First-principles data

free-standing (112) slab of tetragonal (P42/nmc) HfO₂ with 8 cation layers, reference cell for hkl: 3.6 × 3.6 × 5.2 Å, adsorbate loading per face: 1 H₂O per 36 Å² / r2SCAN+rVV10 (remark: not checked against measurements; it may have no barrier to the lower form; only metastable) / effective CN in cation plane 1, numbered from the surface inward and averaged over both faces 5.6 / effective CN in cation plane 2, numbered from the surface inward and averaged over both faces 6.1 / effective CN in cation plane 3, numbered from the surface inward and averaged over both faces 6.7 / effective CN in cation plane 4, numbered from the surface inward and averaged over both faces 6.5